{"formula": "ThTe", "sg": "Pm-3m", "case": "(111) surface, ending in half a plane of Th over Te", "xc": "r2SCAN+rVV10", "mean in-plane tensile surface stress [N/m]": 1.5}
{"formula": "monoclinic LiTa₃O₈", "sg": "C2/c, No. 15", "case": "chlorine-on-oxygen substitution (Cl_O), site 8f at 0.15 0.05 0.06", "xc": "r2SCAN with HSE06 band edges", "zero-phonon line energy E_ZPL for capture of a hole by the defect with charge 0 [eV]": 4.50, "relaxation energy E_rel (hole capture, initial charge 0) [eV]": 0.73, "⟨ħω⟩ (h⁺ capture, initial q = 0) [meV]": 80, "lower bound on the HR factor for hole capture at charge 0": 9.1, "classical barrier ΔE_b for non-radiative hole capture in the 0 charge state [eV]": 4.86, "emission peak energy for radiative hole capture in charge state 0 [eV]": 3.77}
{"formula": "gamma-Nb4N3", "sg": "I4/mmm", "case": "(100) surface, ending in Nb4N3 over Nb4N3", "xc": "DFT (r2SCAN)", "shift of the outer N atoms toward the vacuum, relative to the slab midplane [angstrom]": 0.16}
{"formula": "tetragonal Mg₃ZnO₄", "sg": "P4/mmm, No. 123", "case": "magnesium self-interstitial (Mgᵢ)", "xc": "DD-RSH-CAM", "remark": "further charges may be stable", "ε(2+/+) − E_v [eV]": 5.19, "E_c − ε(2+/+) [eV]": 1.30, "ε(+/0) − E_v [eV]": 5.68, "E_c − ε(+/0) [eV]": 0.81}
{"formula": "4H-carborundum", "case": "complex of a boron-on-carbon substitution and a magnesium-on-silicon substitution (B_C–Mg_Si)", "xc": "hybrid DFT (HSE06)", "remark": "B_C–Mg_Si(+3) can rearrange into a lower defect; B_C–Mg_Si can rearrange into a lower defect", "binding energy E_b (positive if bound) for B_C⁺ + Mg_Si⁺ + h⁺ -> (B_C-Mg_Si)³⁺ [eV]": 3.13}
{"formula": "baddeleyite-type titanium(IV) oxide", "sg": "P2₁/c, No. 14", "case": "(100) facet, outermost layer O, subsurface Ti, from the bulk band edges", "xc": "DFT (r2SCAN)", "VBM depth below vacuum [eV]": 7.99, "observed": "TiO2 (anatase, I41/amd): ionisation energy 7.3 eV (valence band maximum relative to vacuum)"}
{"formula": "chalcopyrite BeSiP₂", "case": "(101) facet, outermost layer half a layer of P, subsurface Be", "xc": "DFT (r2SCAN)", "surface energy σ [J/m2]": 1.42}
{"formula": "Sb2Se3", "sg": "P21/m", "case": "(10-1) surface, ending in Se over SbSe2", "xc": "r2SCAN+rVV10", "shift of the outer Se atoms toward the vacuum, relative to the slab midplane [angstrom]": -0.12}